Formula  Space group  Case  Method  Remark  Result
α-SnO  P4/nmm  Co on Sn's site  DD-RSH-CAM  -  shortest Co–O separation, defect charge 0 2.02 Å; off-center displacement of Co (charge state 0) 0.53 Å
tetragonal BaO₃Ti  -  cobalt dopant on a titanium site  DD-RSH-CAM  the perfect host is probably unstable at 0 K  shortest Co–O separation, defect charge -1 1.93 Å; off-center displacement of Co (charge state -1) 0.02 Å; shortest Co–O separation, defect charge -2 2.11 Å; off-center displacement of Co (charge state -2) 0.09 Å; shortest Co–O separation, defect charge -3 2.11 Å; off-center displacement of Co (charge state -3) 0.06 Å
ferroelectric orthorhombic HfO₂  -  cobalt interstitial  HSE06  this charge state isn't settled  shortest Co–O separation, defect charge +5 1.80 Å; shortest Co–O separation, defect charge +4 1.84 Å; shortest Co–O separation, defect charge +3 1.84 Å; shortest Co–O separation, defect charge +2 1.89 Å; shortest Co–O separation, defect charge +1 1.93 Å; shortest Co–O separation, defect charge 0 1.92 Å
Si2ON2  Cmc21  Co on Si's site  DD-RSH-CAM  -  shortest Co–O separation, defect charge +3 1.72 Å; off-center displacement of Co (charge state +3) 1.03 Å; shortest Co–O separation, defect charge +2 1.69 Å; off-center displacement of Co (charge state +2) 0.26 Å; shortest Co–O separation, defect charge +1 1.72 Å; off-center displacement of Co (charge state +1) 0.27 Å
GaInO₄Zn  R3m  cobalt dopant on a zinc site  DD-RSH-CAM  -  shortest Co–O separation, defect charge +3 1.79 Å; off-center displacement of Co (charge state +3) 0.01 Å; shortest Co–O separation, defect charge +2 1.83 Å; off-center displacement of Co (charge state +2) 0.15 Å; shortest Co–O separation, defect charge +1 1.86 Å; off-center displacement of Co (charge state +1) 0.10 Å
ferroelectric orthorhombic O₂Zr  -  cobalt interstitial  r²SCAN  this charge state isn't settled  shortest Co–O separation, defect charge +2 1.86 Å
α-Ga₂O₃  -  cobalt interstitial  r²SCAN  -  shortest Co–O separation, defect charge +4 1.86 Å; shortest Co–O separation, defect charge +3 1.91 Å; shortest Co–O separation, defect charge +1 2.10 Å
Al₂MgO₄ spinel  -  cobalt dopant on a magnesium site  HSE06  -  shortest Co–O separation, defect charge +2 1.79 Å; off-center displacement of Co (charge state +2) 0.00 Å; shortest Co–O separation, defect charge +1 1.86 Å; off-center displacement of Co (charge state +1) 0.01 Å; shortest Co–O separation, defect charge -1 1.91 Å; off-center displacement of Co (charge state -1) 0.16 Å
zincite (OZn)  -  cobalt interstitial  r²SCAN  -  shortest Co–O separation, defect charge +3 1.78 Å; shortest Co–O separation, defect charge +2 2.00 Å; shortest Co–O separation, defect charge +1 1.79 Å
wurtzite BeO  P63mc  Co on Be's site  DD-RSH-CAM  -  shortest Co–O separation, defect charge +2 1.81 Å; off-center displacement of Co (charge state +2) 0.03 Å; shortest Co–O separation, defect charge +1 1.80 Å; off-center displacement of Co (charge state +1) 0.08 Å; shortest Co–O separation, defect charge 0 1.88 Å; off-center displacement of Co (charge state 0) 0.03 Å
cubic O₃SrTi  Pm3̄m  cobalt dopant on a titanium site  HSE06  -  shortest Co–O separation, defect charge 0 1.88 Å; off-center displacement of Co (charge state 0) 0.00 Å; shortest Co–O separation, defect charge -1 1.94 Å; off-center displacement of Co (charge state -1) 0.00 Å; shortest Co–O separation, defect charge -2 2.03 Å; off-center displacement of Co (charge state -2) 0.00 Å
MgO  Fm-3m  interstitial Co  r²SCAN  -  shortest Co–O separation, defect charge +3 1.75 Å; shortest Co–O separation, defect charge +2 1.82 Å; shortest Co–O separation, defect charge +1 1.75 Å; shortest Co–O separation, defect charge 0 1.80 Å; shortest Co–O separation, defect charge -1 1.87 Å